{"formula": "AgAuF4", "sg": "I4/mcm, tetragonal", "case": "V_Ag, optimal growth conditions for forming the defect", "xc": "r2SCAN with HSE06 band edges", "remark": "further charges may be stable", "formation energy for EF in the middle of the band gap [eV]": -0.28}
{"formula": "beta-Mg2V2O7", "case": "Mg_i, optimal growth conditions for forming the defect", "xc": "r2SCAN with HSE06 band edges", "remark": "further charges may be stable", "formation energy for EF in the middle of the band gap [eV]": 0.36}
{"formula": "AgMgGaSe3", "sg": "Cm", "case": "Ga on Mg's site, in the growth that favours it most", "xc": "r2SCAN+rVV10 with HSE06 band edges", "formation energy for EF in the middle of the band gap [eV]": 0.20}
{"formula": "Hf(HPO4)2·H2O", "sg": "P21/c, monoclinic", "case": "Cl_O, 4e position (0.27, 0.72, 0.77), grown under conditions most conducive to this defect", "xc": "r2SCAN+rVV10 with HSE06 band edges", "formation energy for EF in the middle of the band gap [eV]": 1.72}